DFT results

When RbAgHgS2 (space group Cmme) is calculated with r2SCAN+rVV10, the static permittivity is 13.6. We ran r2SCAN+rVV10 on Cs2SiP2 (space group Ibam) and found that its static permittivity is 9.2. We ran r2SCAN meta-GGA on CaMgZr2N4 (space group R-3m) and found that its static permittivity is 59.0. When RbBe2(BO3)F2 (space group R32) is calculated with r2SCAN+rVV10, the static permittivity is 4.7. We ran r2SCAN+rVV10 on SnO (space group Pmc21) and found that its static permittivity is 13.5. In experiments on SnO (tP4, P4/nmm), the static permittivity is 9.72. We ran r2SCAN+rVV10 on Rb2PdI2Br4 (space group I4/mmm) and found that its static permittivity is 24.6. We ran r2SCAN+rVV10 on BaHfSe3 (space group Pnma) and found that its static permittivity is 54.1. When ThNCl (space group P4/nmm) is calculated with r2SCAN meta-GGA, the static permittivity is 22.7. We ran r2SCAN+rVV10 on SnBrF (space group Aem2) and found that its static permittivity is 35.4. We ran r2SCAN+rVV10 on Na3AgBr4 (space group Pm-3m) and found that its static permittivity is 7.6. We ran r2SCAN+rVV10 on Cs3HgBr5 (space group I4/mcm) and found that its static permittivity is 7.3. We ran r2SCAN meta-GGA on NaMgVO4 (space group Cmcm) and found that its static permittivity is 12.7.